Computed values

Pb₂ZrTiO₆ (112̄6) (R3m) / r2SCAN meta-GGA / specific surface energy 0.96 J/m^2
wurtzite LaN (P63mc) / HSE06 hybrid DFT / calculated smallest direct gap 2.42 eV / calculated Eg (with SOC) 2.15 eV
LiBe₂InTe₄ (103) (I4̄) / r²SCAN+rVV10 / specific surface energy 0.54 J/m^2
Ca₂Al₃O₆ (I4̄3m) / PBEsol, quasi-harmonic to first order / αL (directional mean, 300 K, PBEsol) 4.2 10⁻⁶/K / average linear thermal expansion coefficient from 300 to 1000 K calculated with PBEsol 5.9 10⁻⁶/K / thermodynamic Gruneisen parameter γth from PBEsol at room temperature 0.33 / (∂P/∂T)_V at room temperature from PBEsol 0.59 MPa/K
Ba4Cu2Sc2O9 (Fmmm) / r²SCAN+U / formation enthalpy -2.76 eV per atom
Ca₃MgGeN₄ (Pnna) / r2SCAN meta-GGA / calculated band gap Eg 2.40 eV
Ni7BeGe4 (Pm), element: Be / a learned potential, harmonic, on a structure that the potential relaxed and DFT didn't / frequency of the softest zone-centre optic mode with a machine-learning interatomic potential (negative when imaginary) 68 1/cm / highest Γ-point phonon frequency without LO-TO splitting (machine-learning potential) 361 1/cm / MLIP-predicted frequency of the softest cell-doubling mode (negative for an unstable mode) 28 1/cm / largest imaginary phonon frequency from a machine-learning potential (given as negative, 0 if none) 0 1/cm / MLIP maximum phonon frequency 373 1/cm / mean phonon frequency ⟨ω⟩ (MLIP) 188 1/cm
Rh₃Sn₂Ge (P6̄2m) / r2SCAN meta-GGA / average volume per atom 18.7 A^3/atom
CdZn2TeBr4 (I-4m2) / r2SCAN meta-GGA / crystallographic density Dx 4.50 g/cm^3 / cohesive energy per atom 2.33 eV per atom
β-NaFeO2-type MgSiN₂ (210) / r2SCAN meta-GGA (remark: may be polar) / specific surface energy 2.33 J/m^2
(NO)(PF₆) (P2₁) / r²SCAN+rVV10 / rigidity modulus 9 GPa / Young's modulus E 24 GPa
K2Ti3O7 (P21/m) / r²SCAN+U / average volume per atom 13.4 A^3/atom
Cs₂TiMo₃O₁₂ (P1) / r2SCAN meta-GGA / crystallographic density Dx 3.48 g/cm^3 / energy relative to the most stable decomposition products 31 meV per atom / cohesive energy per atom 5.54 eV per atom
Ta₃C₂N (P6₃/mmc) / r2SCAN meta-GGA / crystallographic density Dx 14.62 g/cm^3 / energy relative to the most stable decomposition products 19 meV per atom / cohesive energy per atom 8.21 eV per atom / D(EF) 0.14 per eV per atom
TiWN₂ (P4/mmm) / r2SCAN meta-GGA / width of the hyperbolic energy window 0.00 eV / C*ab 7 / CIE 1976 lightness (L*) 95 / CIELAB a* -1 / CIELAB b* 6 / lowest of the three principal plasma energies 8.32 eV
In₂P₁₂N₂₁ (C2/m) / r2SCAN meta-GGA / rigidity modulus 46 GPa / Young's modulus E 116 GPa
ScAgCd (I4mm), start: r²SCAN / G0W0@r²SCAN / G0W0 electron lifetime at 2 eV 2.2 fs / G0W0 electron inelastic mean free path at 2 eV 0.4 nm / G0W0 hole lifetime at 2 eV 6.9 fs / hot-hole inelastic mean free path λh at 2 eV from one-shot GW 4.8 nm / G0W0 electron inelastic mean free path at 5 eV 0.4 nm
WSi12P6 (R-3) / HSE06 hybrid DFT / calculated band gap Eg 0.00 eV
SrMn₂GaAs₃ (R3m) / r2SCAN meta-GGA / average volume per atom 23.5 A^3/atom
Cu₂CdTiS₄ (Pc) / r2SCAN meta-GGA / rigidity modulus 21 GPa / Young's modulus E 57 GPa
ZrTiNb₂O₆N₂ (P1̄) / r2SCAN meta-GGA / magnetic moment per atom 0.00 μB/atom
Sc₃Ir₄In (Im3̄m) / r2SCAN meta-GGA / compression modulus 188 GPa
Rh11VO18 (Pc) / r²SCAN+U / rigidity modulus 119 GPa / Young's modulus E 309 GPa
Y₂HfN₃ (131) (C2/m) / r2SCAN meta-GGA / specific surface energy 1.31 J/m^2
W₂Si₃As₃S₄ (P312) / HSE06 hybrid DFT / calculated smallest direct gap 2.31 eV
Mg₁₇CoO₁₈ (P3̄m1) / r²SCAN+U / crystallographic density Dx 3.76 g/cm^3 / energy relative to the most stable decomposition products 1 meV per atom
NaBaMgGeN3 (C2/m) / r2SCAN meta-GGA / average volume per atom 14.7 A^3/atom
Ca₄LaBiTa₂O₁₂ (P1) / r2SCAN meta-GGA / crystallographic density Dx 6.48 g/cm^3 / energy relative to the most stable decomposition products 17 meV per atom / cohesive energy per atom 6.36 eV per atom
SrMo₂O₇ (P2₁/c), temperature: 300 / r2SCAN meta-GGA / lattice thermal conductivity κL in the c direction at room temperature from the phonon BTE with the r2SCAN functional 0.82 W/m·K
K2MgP (P4/nmm) / r2SCAN meta-GGA / compression modulus 9 GPa
In₄TeSe₂ (Pnnm), temperature: 600, bands: hse06, carriers: electrons, doping: 19 / strained cells' stresses (r²SCAN+rVV10) / longitudinal modulus used as AMSET input 57 GPa
NaSrCa₂Nb₄O₁₂ (Pm) / r2SCAN meta-GGA / compression modulus 169 GPa